Within harmonic transition-state theory on r²SCAN+rVV10//rev-vdW-DF2, the dissociation of adsorbed N2O into adsorbed NO and N on CO-precovered Mo(110) (10.7 CO per nm²) (1.12 nm² surface supercell) (remark: the same calculation in rev-vdW-DF2 missed its lab check on clean surfaces' barriers; the barrier may be too high, as the path starts above the reactants' lowest state; any barrier to entering the layer is left out) is found to have a log10 of the reaction probability per collision from the gas (300 °C, if the layer doesn't block it) of 0.0.

a single Rh adatom on Nb(110) was studied in r²SCAN+rVV10 (remark: this method missed its lab check on barriers), where its hopping diffusion barrier in the easiest direction equals 0.490 eV.

Within PBEsol, Ar at the Mo(110)/bcc Ta(110) coincidence interface (areal solute density 1/0.63 nm⁻², commensurate 9:8 surface cells, θ = 19.5°, ε(Ta) = 1.1%, 1.1%) (remark: the same calculation in r2SCAN missed its lab check; an idealized interface, with no sites tried inside the Ta; an atom of the conductor has entered the other material) is found to have a Rice-Wang change in the work of separation per solute atom (negative if embrittling) (solute on the Mo fracture surface) of -7.94 eV.

Within r²SCAN, a Zn atom (bonded to 4 O; 3.09 Å from the defect) at interstitial H (charge -1; as H on metal; nearest metals Zn at 1.7 Å, Zn at 1.9 Å, Zn at 2.0 Å, Zn at 3.1 Å and Zn at 3.4 Å) in a-InGaZnO (In:Ga:Zn = 1:3:6) (remark: not checked against measurements; a learned potential made the glass; usually not the lowest form at this charge; includes a lasting rearrangement of the glass; without the cell's charged background, about 0.2 eV higher per unit of positive charge; with the core hole its sign may differ) is found to have an initial-state Zn 1s binding-energy shift (relative to its element's mean in the defect-free film) of 0.19 eV and an initial-state Zn 1s binding-energy shift (relative to the same atom without the defect) of 0.20 eV.

Within HSE06 on r²SCAN geometries, an O atom (bonded to 1 In and 2 Ga; 3.98 Å from the defect) at an O vacancy holding one H (charge -1; as H on metal; the missing O was bonded to 1 In, 1 Ga and 1 Zn; nearest metals Zn at 1.9 Å, Ga at 1.9 Å, In at 2.2 Å, Ga at 3.2 Å and In at 3.7 Å) in a-InGaZnO (In:Ga:Zn = 3:2:1) (remark: such values missed their lab check; a learned potential made the glass; metals trap two of the electrons, and in HSE06 such forms are almost never as stable as charge +1) is found to have a quadrupole coupling C_Q of ¹⁷O of 4.92 MHz.

Within rev-vdW-DF2, the band of the Al-O stretch of OH bonded to Al (mixed with the motion of the slab's own bonds; 2 modes per cell) at the reacting site after the step O-H* + SiMe3(NMe2) → O-SiMe3* + HNMe2 on (OH + H)/AlN(10-10) at full coverage (one OH atop each surface Al, one H atop each surface N) (0.9 nm² supercell) (remark: the product may have lower forms) is found to have a harmonic wavenumber (intensity-weighted mean) of 756 cm-1.

The reaction Si-O + H2 → Si-H + H-O of one molecule with one Si-O bond in non-crystalline Si4O5N2 (scission of a representative 1.63 Å bond, with 2 O and 2 N around the attacked silicon and 2 Si subtending 152° at the leaving oxygen) was studied in PBE0-D3(BJ) on r²SCAN+rVV10 geometries (remark: the same calculation in r2SCAN+rVV10 missed its lab check on reaction energies; a learned potential made the glass), where its reaction energy (from the free gas and the empty glass, negative if favourable) equals 2.03 eV.

An O atom (bonded to 4 In; 3.52 Å from the defect) at an O vacancy holding one H (charge +1; as H on metal; the missing O was bonded to 2 In and 1 Ga; nearest metals Ga at 1.9 Å, In at 2.1 Å, In at 2.7 Å, In at 3.3 Å and In at 3.5 Å) in a-In-Ga-O (cation ratio In:Ga = 2:1) was studied in r²SCAN (remark: not checked against measurements; a learned potential made the glass; without the cell's charged background, about 0.2 eV higher per unit of positive charge; with the core hole its sign may differ), where its initial-state O 1s binding-energy shift (relative to its element's mean in the defect-free film) equals -0.40 eV and its initial-state O 1s binding-energy shift (relative to the same atom without the defect) equals 0.01 eV.

PtCl2(CO) + Cl2 → PtCl4(CO) (gas phase, oxidative addition) was studied in PBE0-D3(BJ)//ωB97X-D3(BJ) (remark: the same calculation in ωB97M-V missed its lab check on transition metals' reaction enthalpies), where its reaction enthalpy at 298 K equals -47.1 kJ/mol.

Within ωB97X-D3(BJ), gaseous W((CH3)3CN)2(N(CH3)2)2 is found to have a dipole moment of 0.29 D.

SiI4 adsorbed on the Co/Si-terminated CoSi2(110) surface was studied in detailed balance with unit sticking on rev-vdW-DF2 (remark: this method missed its lab check on binding energies), where its log10 of the desorption rate constant in s⁻¹ (200 °C) equals 3.9, its log10 of the desorption rate constant in s⁻¹ (300 °C) equals 6.1 and its log10 of the desorption rate constant in s⁻¹ (400 °C) equals 7.6.

Within HSE06 on r²SCAN geometries, an O atom (bonded to 2 Ga and 1 Zn; to 2 Ga and 2 Zn without the defect; 3.75 Å from the defect) at an O vacancy holding one H (charge -1; as H on metal; the missing O was bonded to 2 Ga and 1 Zn; nearest metals Ga at 1.7 Å, Zn at 2.0 Å, Ga at 2.5 Å, Zn at 3.0 Å and Ga at 3.1 Å) in a-Ga-Zn-O (cation ratio Ga:Zn = 2:1) (remark: such values missed their lab check; a learned potential made the glass; metals trap two of the electrons) is found to have a quadrupole coupling C_Q of ¹⁷O of 3.68 MHz.

The reaction N2H4(g) → NH2* + NH2* (dissociative adsorption; NH2 goes to the Ga atom and NH2 to the N atom) at two top atoms that face each other across a trough (bare Ga and bare N) on bare GaN(10-10) surface (surface cell area 1.32 nm²) was studied in transition-state theory on RPBE//r²SCAN+rVV10 (remark: r2SCAN+rVV10 missed its lab check on barriers), where its log10 of the rate of crossing the barrier in s⁻¹ (from the gas at 1 Torr, per free site, 700 °C) equals -3.1, its log10 of the rate of crossing the barrier in s⁻¹ (from the gas at 1 Torr, per free site, 900 °C) equals -2.1, its log10 of the rate of crossing the barrier in s⁻¹ (from the gas at 1 Torr, per free site, 1100 °C) equals -1.3, its log10 of the rate constant of crossing the barrier in s⁻¹ (from the adsorbed state, 700 °C) equals 3.3, its log10 of the rate constant of crossing the barrier in s⁻¹ (from the adsorbed state, 900 °C) equals 5.3 and its log10 of the rate constant of crossing the barrier in s⁻¹ (from the adsorbed state, 1100 °C) equals 6.7.

A Ga atom (bonded to 3 N at 1.98 to 2.10 Å and 1 Ga at 2.67 Å; 1.8 Å from the defect's centre; 1.7 Å into the Al0.25Ga0.75N from the interface at the Ga face (0001) of GaN) at an N vacancy (charge -1; 1.0 Å into the Al0.25Ga0.75N from the interface at the Ga face (0001) of GaN) in a stack of Al0.25Ga0.75N grown pseudomorphically on GaN(0001) was studied in r²SCAN ΔSCF on HSE06 geometries (remark: atoms' shifts narrowly missed their lab check; one small model of the interface; the alloy is an ordered stand-in; includes this model's interface dipole), where its core-level Ga 2p binding-energy shift (relative to the mean line inside the GaN without the defect) equals -0.73 eV.

The reaction OH* + H2O2 → OOH* + H2O (surface group's replacement) on hydroxylated α-Al2O3(0001) with 15.3 bridging OH per nm² (1.37 nm² surface cell) was studied in r²SCAN+rVV10, where its highest occupied level of the slab (before the step, relative to vacuum) equals -5.57 eV, its lowest unoccupied level of the slab (before the step, relative to vacuum) equals -0.59 eV and its change in the cell's outward dipole (at the transition state, from the surface before the step) equals -0.14 e Å.

an As vacancy near the interface of Al2O3 on As-terminated GaAs(001) (interface 1 (Al2O3 on the upper As-terminated (001) face of GaAs), 0.7 Å into GaAs, bonded to 2 Al + 2 Ga) was studied in HSE06 (remark: one site in one model; includes a wider rearrangement of the stack; the defect moves or rebonds away from this site; this method missed its lab check), where its transition level above valence band of GaAs (0/-1) equals 0.37 eV, its transition level below conduction band of GaAs (0/-1) equals 0.88 eV, its transition level above valence band of amorphous Al2O3 (0/-1) equals 4.36 eV and its transition level below conduction band of amorphous Al2O3 (0/-1) equals 1.08 eV.

Within DD-r²SCAN, interstitial Ru (Ru_{i}) in diamond cubic Si (total spin moment of 1 μB in the +1 charge state and 2 μB in the 0 charge state) (remark: such values missed their lab check) is found to have an emission width at 0 K (electron capture at charge +1) of 0.05 eV.

Interstitial Cl (Cl_{i}) in MoN (Pnma) (energetically most favorable site, gaseous Cl2 as the Cl reservoir) was studied in r²SCAN+rVV10 on rescaled r²SCAN geometries (remark: not checked against measurements; the defect's cell may have distorted, which slightly raises its energy; the small cell strains the interstitial, raising its energy), where its solution energy (without zero-point energy) equals 5.69 eV and its solution energy (with zero-point energy from r2SCAN) equals 5.74 eV.

A Ga atom (bonded to 3 N at 1.89 to 1.91 Å and 1 Cl at 2.40 Å; bonded to the added Cl; 1.2 Å into the GaN from the interface at the Ga face (0001) of GaN) at a Ga dangling bond (backed by three N) with added Cl (charge +2; at the interface at the Ga face (0001) of GaN) in a stack of Al2SiO5 on (0001) GaN was studied in r²SCAN ΔSCF on HSE06 geometries (remark: atoms' shifts narrowly missed their lab check; one small model of the interface; includes a wider rearrangement of the stack; atoms move off their sites), where its core-level Ga 2p binding-energy shift (relative to the same atom without the defect) equals 1.46 eV.

The (11-27) face of Ti (P6_3/mmc) (unreconstructed (0001) vicinal) was studied in RPBE on rescaled PBEsol geometries (remark: not checked against measurements), where its surface energy equals 1.95 J/m². Experiment gives Ti (phase not stated) a mean surface energy of 1.7 J/m² (high temperature, printed temperature unit doubtful).

antipolar orthorhombic Pbca Hf0.5Zr0.5O2 (epitaxial constraint: polar phase (101), biaxial strain -2%, orientation of lowest energy for this phase, 1 SQS, Hf16Zr16O64) was studied in PBEsol (remark: not checked against measurements), where its energy relative to the polar Pca21 film equals -23.0 meV per formula unit.

Br on As's site in InAl3As4 (P-43m) (an ordered alloy) was studied in r²SCAN with HSE06 band edges, where its transition level above valence band (+2/0) equals 1.49 eV and its transition level below conduction band (+2/0) equals 0.66 eV.

Within r²SCAN, amorphous Sc2O3 with one added Mo atom (net charge +6, Fermi energy at midgap, cell average over ground-state sites) (remark: not checked against measurements; a learned potential made the glass) is found to have a solution energy (against bulk Mo) of 0.59 eV and a solution energy (against a free Mo atom) of -5.02 eV.

H loss from Nb(CH3)3Cl2* to give Nb(CH2)(CH3)2Cl2* and H* on the Si-terminated (10-12) facet of NbSi2 already carrying 5.2 I adatoms per nm² (1.53 nm² surface supercell) was studied in rev-vdW-DF2 (remark: this method missed its lab check on clean surfaces' barriers; it binds differently on the clean surface), where its energy of the transition state less that on the clean surface, both relative to the gas equals 1.88 eV.